Crystal; Case; Functional; Remark; Fermi level above the valence band edge [eV]; Rise of the absorption edge [eV]; Optical effective mass of the electrons [m_e]; Unscreened plasma energy [eV]
P6₃mc phase of InN with 1.39% of its nitrogen atoms replaced by selenium (4.5×10²⁰ cm⁻³); periodic dopants in the neutral charge state, lattice vectors of the r2SCAN-relaxed undoped host, spin-orbit effects omitted; DFT (r2SCAN); the same calculation in HSE06 missed its lab check; 1.328; 1.364; 0.334; 1.36